First-principles data

According to r2SCAN, a (11-20)-oriented surface of intermetallic WCo (R-3m, no. 166) (t_film = 8.0 Å) has a ⟨d_NN⟩ of 2.477 angstrom, a slab thickness between the outermost nuclei of 6.414 angstrom and a min. internuclear distance of 2.405 angstrom.
At the r2SCAN level, the (10-10) surface of GaAl2N3 (P31m) (4.7 Å film) shows a ⟨d_NN⟩ of 1.831 angstrom, a slab thickness between the outermost nuclei of 3.099 angstrom and a min. internuclear distance of 1.791 angstrom.
According to r2SCAN, the (11-20) surface of Sc2TeS (P63/mmc) (3.8 Å film) has a ⟨d_NN⟩ of 2.586 angstrom, a slab thickness between the outermost nuclei of 3.274 angstrom and a min. internuclear distance of 2.492 angstrom.
At the r2SCAN level, a (001)-oriented surface of platinum silicide (Pt3Si) (Pnma, no. 62) (t_film = 8.3 Å) shows a ⟨d_NN⟩ of 2.342 angstrom, a slab thickness between the outermost nuclei of 7.177 angstrom and a min. internuclear distance of 2.260 angstrom.
At the PBEsol level, a (100)-oriented surface of strontium manganese germanide (SrMnGe) (P4/nmm, no. 129) (t_film = 4.0 Å) shows a ⟨d_NN⟩ of 2.597 angstrom, a slab thickness between the outermost nuclei of 2.397 angstrom and a min. internuclear distance of 2.378 angstrom.
According to r2SCAN, a (11-20)-oriented surface of intermetallic Sr6Pt2Au (P-31m, no. 162) (t_film = 11.1 Å) has a ⟨d_NN⟩ of 2.972 angstrom, a slab thickness between the outermost nuclei of 9.801 angstrom and a min. internuclear distance of 2.897 angstrom.
According to r2SCAN, the (010) surface of Sc6GeS5 (C2/m) (11.0 Å film) has a ⟨d_NN⟩ of 2.569 angstrom, a slab thickness between the outermost nuclei of 9.424 angstrom and a min. internuclear distance of 2.480 angstrom.
At the r2SCAN level, a (100)-oriented surface of yttrium cobalt germanide (YCo2Ge2) (I4/mmm, no. 139) (t_film = 3.9 Å) shows a ⟨d_NN⟩ of 2.383 angstrom, a slab thickness between the outermost nuclei of 2.778 angstrom and a min. internuclear distance of 2.320 angstrom.
At the r2SCAN level, the (110) surface of V3Ir (Fm-3m) (4.2 Å film) shows a ⟨d_NN⟩ of 2.394 angstrom, a slab thickness between the outermost nuclei of 1.921 angstrom and a min. internuclear distance of 2.372 angstrom.
At the r2SCAN level, a (100)-oriented surface of intermetallic Sc2Au2Zn3 (C2/m, no. 12) (t_film = 4.4 Å) shows a ⟨d_NN⟩ of 2.570 angstrom, a slab thickness between the outermost nuclei of 2.964 angstrom and a min. internuclear distance of 2.521 angstrom.
According to r²SCAN+D3(BJ), a two-dimensional (2D) nanosheet of InO3Sb (R-3, no. 148) (1 layer thick) has a ⟨d_NN⟩ of 2.014 angstrom, a thickness d from the bottommost to the topmost atom of 4.227 angstrom and an a-axis lattice constant of 5.364 angstrom.
At the r2SCAN level, a (10-10)-oriented surface of kotulskite (palladium monotelluride) (P63/mmc, no. 194) (t_film = 7.2 Å) shows a ⟨d_NN⟩ of 2.733 angstrom, a slab thickness between the outermost nuclei of 5.765 angstrom and a min. internuclear distance of 2.716 angstrom.